Relaxed structures from a DFT study of Co substituting for Sc at the coincidence interface of Al3Sc(111) with Ti(0001)

They can include metastable forms and reference structures, such as a clean host or a free molecule. Learned potentials proposed many of the starting structures, and made any amorphous part.

A periodic cell (Al54CoSc17Ti48, net moment 1 μB), relaxed in r2SCAN with the first 24 atoms held:
120
Lattice="8.6688 5.0049 0 -8.6688 5.0049 0 -2.8896 1.6683 23.6332" pbc="T T T"
Ti -2.883 1.686 19.965
Ti -1.45 4.169 19.965
Ti -8.686 6.691 19.965
Ti -5.773 6.691 19.965
Ti -2.906 6.691 19.965
Ti 0.006 6.691 19.965
Ti 2.873 6.691 19.965
Ti -4.34 9.174 19.965
Ti 1.44 9.174 19.965
Ti -4.34 4.182 20.167
Ti 1.44 4.182 20.167
Ti -1.45 9.187 20.167
Al -2.848 3.321 22.355
Al -0.052 3.321 22.355
Al -10.119 5.904 22.355
Al -4.34 5.904 22.355
Al 1.44 5.904 22.355
Al -5.738 8.326 22.355
Al -2.941 8.326 22.355
Al 0.041 8.326 22.355
Al 2.838 8.326 22.355
Sc -7.229 5.851 22.47
Sc -1.45 5.851 22.47
Sc 4.329 5.851 22.47
Al 1.44 2.494 1.131
Al -8.659 5.024 1.131
Al -5.8 5.025 1.13
Al -2.878 5.025 1.13
Al -0.021 5.026 1.129
Al 2.901 5.026 1.13
Al 5.757 5.027 1.128
Al -1.449 7.497 1.128
Al 4.33 7.497 1.127
Sc -1.449 2.513 1.158
Sc -4.34 7.518 1.158
Sc 1.44 7.519 1.157
Al -1.45 0.847 3.53
Al -5.784 3.347 3.531
Al -2.893 3.347 3.529
Al -0.005 3.349 3.531
Al 2.886 3.348 3.531
Sc -7.228 5.85 3.517
Al -4.338 5.852 3.531
Sc -1.449 5.851 3.503
Al 1.44 5.852 3.528
Sc 4.33 5.85 3.502
Al -2.895 8.352 3.528
Al -0.003 8.352 3.53
Al -2.894 1.685 5.885
Al -0.006 1.681 5.905
Al -7.227 4.179 5.904
Sc -4.347 4.188 5.923
Al -1.454 4.182 5.885
Sc 1.442 4.171 5.924
Al 4.337 4.181 5.885
Al -5.78 6.686 5.905
Al -2.891 6.69 5.885
Al 0 6.681 5.885
Al 2.882 6.681 5.885
Sc -1.439 9.194 5.923
Sc -1.489 2.539 8.24
Sc -4.295 7.544 8.239
Sc 1.442 7.471 8.239
Al 1.443 2.487 8.333
Al -4.363 2.553 8.298
Al -8.649 5.03 8.329
Al -5.804 5.031 8.331
Al -2.937 5.021 8.296
Al 0.017 4.975 8.299
Al 2.868 4.975 8.297
Al 5.822 5.02 8.297
Al -1.422 7.558 8.297
Co -7.23 5.842 10.24
Sc -1.448 5.852 10.564
Sc 4.334 5.85 10.564
Al -1.323 0.857 10.666
Al 0.048 3.238 10.669
Al 2.835 3.236 10.669
Al -5.853 3.449 10.666
Al -3.002 3.41 10.678
Al 1.442 5.727 10.678
Al -4.462 5.861 10.666
Al -2.782 8.415 10.678
Al 0.069 8.454 10.666
Ti -1.547 2.568 12.886
Ti 1.44 7.404 12.886
Ti -4.239 7.574 12.886
Ti -4.397 2.544 13.045
Ti -0.005 4.947 13.045
Ti 2.889 4.947 13.044
Ti -8.656 5.023 12.969
Ti -5.799 5.022 12.97
Ti -2.951 5.051 13.045
Ti -7.228 7.501 12.971
Ti -1.389 7.548 13.044
Ti -2.837 10.056 13.045
Ti -8.7 6.701 15.197
Ti -5.755 6.701 15.197
Ti 1.442 9.155 15.199
Ti -2.893 1.703 15.285
Ti -4.364 4.199 15.35
Ti -1.467 4.169 15.283
Ti 1.442 4.153 15.35
Ti -2.894 6.708 15.284
Ti 0.016 6.675 15.285
Ti 2.866 6.675 15.284
Ti -4.318 9.175 15.284
Ti -1.422 9.204 15.349
Ti -1.44 2.505 17.634
Ti -4.349 7.511 17.635
Ti 1.439 7.527 17.635
Ti -4.338 2.544 17.741
Ti -5.761 5 17.728
Ti -2.921 4.997 17.739
Ti 0.023 4.999 17.741
Ti 2.857 5 17.739
Ti -7.23 7.543 17.728
Ti -1.453 7.549 17.741
Ti -2.869 10.002 17.741
Ti -0.028 10.006 17.728

A periodic cell (Al54CoSc17Ti48, net moment 2 μB), relaxed in r2SCAN with the first 24 atoms held:
120
Lattice="8.6688 5.0049 0 -8.6688 5.0049 0 -2.8896 1.6683 23.6332" pbc="T T T"
Ti -2.883 1.686 19.965
Ti -1.45 4.169 19.965
Ti -8.686 6.691 19.965
Ti -5.773 6.691 19.965
Ti -2.906 6.691 19.965
Ti 0.006 6.691 19.965
Ti 2.873 6.691 19.965
Ti -4.34 9.174 19.965
Ti 1.44 9.174 19.965
Ti -4.34 4.182 20.167
Ti 1.44 4.182 20.167
Ti -1.45 9.187 20.167
Al -2.848 3.321 22.355
Al -0.052 3.321 22.355
Al -10.119 5.904 22.355
Al -4.34 5.904 22.355
Al 1.44 5.904 22.355
Al -5.738 8.326 22.355
Al -2.941 8.326 22.355
Al 0.041 8.326 22.355
Al 2.838 8.326 22.355
Sc -7.229 5.851 22.47
Sc -1.45 5.851 22.47
Sc 4.329 5.851 22.47
Al 1.44 2.492 1.128
Al -8.655 5.027 1.128
Al -5.8 5.026 1.125
Al -2.876 5.027 1.128
Al -0.022 5.026 1.128
Al 2.901 5.026 1.126
Al 5.756 5.028 1.127
Al -1.449 7.498 1.125
Al 4.331 7.496 1.126
Sc -1.45 2.513 1.176
Sc -4.339 7.519 1.157
Sc 1.441 7.518 1.157
Al -1.449 0.857 3.546
Al -5.785 3.345 3.522
Al -2.884 3.342 3.547
Al -0.01 3.344 3.543
Al 2.892 3.347 3.525
Sc -1.448 5.846 3.505
Sc -7.23 5.853 3.505
Al -4.338 5.856 3.521
Al 1.443 5.855 3.524
Sc 4.337 5.855 3.503
Al -2.897 8.353 3.522
Al 0 8.351 3.52
Al -0.036 1.7 5.936
Al -1.448 4.141 5.937
Al -7.239 4.191 5.891
Sc -4.368 4.199 5.884
Sc 1.47 4.198 5.894
Al 4.345 4.192 5.889
Al -5.789 6.691 5.885
Al -2.892 6.67 5.892
Al -0.003 6.674 5.885
Al 2.902 6.691 5.89
Sc -1.449 9.154 5.885
Al -2.839 1.712 5.967
Co -1.119 2.691 8.057
Sc -4.341 7.511 8.238
Sc 1.432 7.521 8.238
Al -4.257 2.524 8.262
Al 1.4 2.532 8.257
Al -2.859 4.918 8.255
Al -5.755 4.994 8.25
Al -0.01 4.967 8.258
Al 2.864 5.004 8.257
Al -8.738 5.093 8.255
Al 5.823 5.083 8.261
Al -1.454 7.555 8.252
Sc -7.181 5.821 10.536
Sc 4.281 5.821 10.549
Sc -1.45 5.904 10.536
Al -1.454 0.855 10.611
Al -2.888 3.337 10.61
Al -0.029 3.331 10.575
Al -5.715 3.363 10.628
Al 2.808 3.367 10.631
Al -4.319 5.774 10.629
Al 1.419 5.772 10.629
Al -2.845 8.403 10.629
Al -0.06 8.407 10.63
Ti -1.449 2.511 12.806
Ti -4.341 7.518 12.804
Ti 1.441 7.513 12.803
Ti -4.334 2.527 13.042
Ti -5.757 4.999 13.031
Ti -2.899 5.003 13.038
Ti 0.001 4.999 13.023
Ti 2.864 5.002 13.036
Ti -7.238 7.528 13.022
Ti -1.447 7.545 13.029
Ti -2.88 10.016 13.044
Ti -0.017 10.018 13.037
Ti -5.762 6.702 15.246
Ti -2.922 6.701 15.246
Ti 0.022 6.694 15.245
Ti 1.441 9.153 15.247
Ti -2.867 1.695 15.265
Ti -1.446 4.154 15.261
Ti -8.696 6.7 15.26
Ti 2.861 6.702 15.251
Ti -4.336 9.156 15.252
Ti -4.337 4.186 15.377
Ti 1.438 4.181 15.371
Ti -1.446 9.187 15.376
Ti -1.45 2.511 17.617
Ti -4.34 7.515 17.621
Ti 1.438 7.516 17.621
Ti -4.341 2.543 17.744
Ti -5.76 5 17.74
Ti -2.92 4.999 17.743
Ti 0.02 4.999 17.741
Ti 2.86 5 17.739
Ti -7.229 7.547 17.741
Ti -1.451 7.545 17.738
Ti -2.869 10.004 17.744
Ti -0.03 10.005 17.743
